Crystal, System, Functional, Remark, Result
isolated system of one neutral niobium atom and one neutral silver atom, "lowest electronic state found, relative to the separated-atom limit", scalar-relativistic CCSD(T), not checked against measurements, energy relative to the separated atoms at R = 1 Å 203.2 eV; energy relative to the separated atoms at R = 1.1 Å 127.8 eV; energy relative to the separated atoms at R = 1.2 Å 81.87 eV; energy relative to the separated atoms at R = 1.3 Å 52.95 eV; energy relative to the separated atoms at R = 1.4 Å 34.37 eV; energy relative to the separated atoms at R = 1.5 Å 22.24 eV
an isolated pair of neutral H and Rh atoms, "lowest electronic state found, relative to the separate atoms", scalar-relativistic r2SCAN, not checked against measurements, energy relative to the separated atoms at R = 0.05 Å 8504.8 eV; energy relative to the separated atoms at R = 0.07 Å 5316.5 eV; energy relative to the separated atoms at R = 0.1 Å 3101.0 eV; energy relative to the separated atoms at R = 0.125 Å 2144.7 eV; energy relative to the separated atoms at R = 0.15 Å 1555.1 eV; energy relative to the separated atoms at R = 0.2 Å 910.9 eV
an isolated pair of neutral Zr and Rh atoms, "lowest electronic state found, relative to the separate atoms", scalar-relativistic r2SCAN, not checked against measurements; r2SCAN's free Zr atom has a configuration that isn't the lowest in CCSD(T), energy relative to the separated atoms at R = 1 Å 181.5 eV; energy relative to the separated atoms at R = 1.1 Å 107.8 eV; energy relative to the separated atoms at R = 1.2 Å 63.61 eV; energy relative to the separated atoms at R = 1.3 Å 36.49 eV; energy relative to the separated atoms at R = 1.4 Å 19.59 eV; energy relative to the separated atoms at R = 1.5 Å 9.119 eV
isolated system of one neutral neon atom and one neutral platinum atom, "lowest electronic state found, relative to the separated-atom limit", scalar-relativistic LDA, not checked against measurements, energy relative to the separated atoms at R = 0.25 Å 7460.8 eV; energy relative to the separated atoms at R = 0.3 Å 4770.1 eV; energy relative to the separated atoms at R = 0.35 Å 3190.8 eV; energy relative to the separated atoms at R = 0.4 Å 2222.2 eV; energy relative to the separated atoms at R = 0.45 Å 1591.1 eV; energy relative to the separated atoms at R = 0.5 Å 1156.6 eV
isolated system of one neutral germanium atom and one neutral rhodium atom, "lowest electronic state found, relative to the separated-atom limit", scalar-relativistic ωB97M-V, not checked against measurements, energy relative to the separated atoms at R = 1.3 Å 35.49 eV; energy relative to the separated atoms at R = 1.4 Å 20.31 eV; energy relative to the separated atoms at R = 1.5 Å 10.78 eV; energy relative to the separated atoms at R = 1.6 Å 4.802 eV; energy relative to the separated atoms at R = 1.8 Å -1.091 eV; energy relative to the separated atoms at R = 2 Å -2.912 eV
isolated neutral In–In diatomic system, "lowest electronic state found, relative to the separated-atom limit", scalar-relativistic ωB97M-V, not checked against measurements, energy relative to the separated atoms at R = 0.8 Å 673.9 eV; energy relative to the separated atoms at R = 0.9 Å 425.5 eV; energy relative to the separated atoms at R = 1 Å 277.1 eV; energy relative to the separated atoms at R = 1.1 Å 182.6 eV; energy relative to the separated atoms at R = 1.2 Å 118.0 eV; energy relative to the separated atoms at R = 1.3 Å 76.08 eV
isolated system of one neutral neon atom and one neutral magnesium atom, "lowest electronic state found, relative to the separated-atom limit", scalar-relativistic Hartree-Fock, not checked against measurements, energy relative to the separated atoms at R = 0.35 Å 843.3 eV; energy relative to the separated atoms at R = 0.4 Å 595.7 eV; energy relative to the separated atoms at R = 0.45 Å 433.5 eV; energy relative to the separated atoms at R = 0.5 Å 325.2 eV; energy relative to the separated atoms at R = 0.6 Å 200.7 eV; energy relative to the separated atoms at R = 0.7 Å 139.4 eV
an isolated pair of neutral Cr and Ta atoms, "lowest electronic state found, relative to the separate atoms", scalar-relativistic Hartree-Fock, not checked against measurements, energy relative to the separated atoms at R = 0.3 Å 9699.3 eV; energy relative to the separated atoms at R = 0.35 Å 6453.6 eV; energy relative to the separated atoms at R = 0.4 Å 4382.0 eV; energy relative to the separated atoms at R = 0.45 Å 3044.5 eV; energy relative to the separated atoms at R = 0.5 Å 2171.8 eV; energy relative to the separated atoms at R = 0.6 Å 1175.6 eV
an isolated pair of neutral As and Zr atoms, "lowest electronic state found, relative to the separate atoms", scalar-relativistic LDA, not checked against measurements, energy relative to the separated atoms at R = 1.3 Å 41.78 eV; energy relative to the separated atoms at R = 1.4 Å 26.64 eV; energy relative to the separated atoms at R = 1.5 Å 15.91 eV; energy relative to the separated atoms at R = 1.6 Å 8.527 eV; energy relative to the separated atoms at R = 1.8 Å -0.096 eV; energy relative to the separated atoms at R = 2 Å -3.813 eV
isolated system of one neutral indium atom and one neutral xenon atom, "lowest electronic state found, relative to the separated-atom limit", scalar-relativistic ωB97M-V, not checked against measurements, energy relative to the separated atoms at R = 1.4 Å 63.02 eV; energy relative to the separated atoms at R = 1.5 Å 44.39 eV; energy relative to the separated atoms at R = 1.6 Å 31.57 eV; energy relative to the separated atoms at R = 1.8 Å 16.22 eV; energy relative to the separated atoms at R = 2 Å 8.435 eV; energy relative to the separated atoms at R = 2.2 Å 4.416 eV
isolated system of one neutral silver atom and one neutral indium atom, "lowest electronic state found, relative to the separated-atom limit", scalar-relativistic LDA, not checked against measurements, energy relative to the separated atoms at R = 0.8 Å 633.3 eV; energy relative to the separated atoms at R = 0.9 Å 397.9 eV; energy relative to the separated atoms at R = 1 Å 256.3 eV; energy relative to the separated atoms at R = 1.1 Å 167.1 eV; energy relative to the separated atoms at R = 1.2 Å 109.1 eV; energy relative to the separated atoms at R = 1.3 Å 70.57 eV
isolated system of one neutral phosphorus atom and one neutral tellurium atom, "lowest electronic state found, relative to the separated-atom limit", scalar-relativistic ωB97M-V, not checked against measurements, energy relative to the separated atoms at R = 0.25 Å 8248.8 eV; energy relative to the separated atoms at R = 0.3 Å 5508.9 eV; energy relative to the separated atoms at R = 0.35 Å 3792.5 eV; energy relative to the separated atoms at R = 0.4 Å 2667.8 eV; energy relative to the separated atoms at R = 0.45 Å 1931.8 eV; energy relative to the separated atoms at R = 0.5 Å 1441.4 eV
isolated system of one neutral strontium atom and one neutral cesium atom, "lowest electronic state found, relative to the separated-atom limit", scalar-relativistic r2SCAN, not checked against measurements, energy relative to the separated atoms at R = 2.4 Å 3.848 eV; energy relative to the separated atoms at R = 2.6 Å 2.360 eV; energy relative to the separated atoms at R = 2.8 Å 1.508 eV; energy relative to the separated atoms at R = 3 Å 0.987 eV; energy relative to the separated atoms at R = 3.25 Å 0.581 eV; energy relative to the separated atoms at R = 3.5 Å 0.341 eV
isolated system of one neutral cobalt atom and one neutral nickel atom, "lowest electronic state found, relative to the separated-atom limit", scalar-relativistic Hartree-Fock, not checked against measurements, energy relative to the separated atoms at R = 0.6 Å 605.8 eV; energy relative to the separated atoms at R = 0.7 Å 338.7 eV; energy relative to the separated atoms at R = 0.8 Å 201.7 eV; energy relative to the separated atoms at R = 0.9 Å 125.5 eV; energy relative to the separated atoms at R = 1 Å 78.73 eV; energy relative to the separated atoms at R = 1.1 Å 49.99 eV
isolated system of one neutral vanadium atom and one neutral selenium atom, "lowest electronic state found, relative to the separated-atom limit", scalar-relativistic MP2, not checked against measurements, energy relative to the separated atoms at R = 1.6 Å 3.715 eV; energy relative to the separated atoms at R = 1.8 Å -1.434 eV; energy relative to the separated atoms at R = 2 Å -3.118 eV
isolated system of one neutral neon atom and one neutral sulfur atom, "lowest electronic state found, relative to the separated-atom limit", scalar-relativistic MP2, not checked against measurements, energy relative to the separated atoms at R = 0.8 Å 87.22 eV; energy relative to the separated atoms at R = 0.9 Å 52.32 eV; energy relative to the separated atoms at R = 1 Å 32.33 eV; energy relative to the separated atoms at R = 1.1 Å 20.57 eV; energy relative to the separated atoms at R = 1.2 Å 13.47 eV; energy relative to the separated atoms at R = 1.3 Å 9.112 eV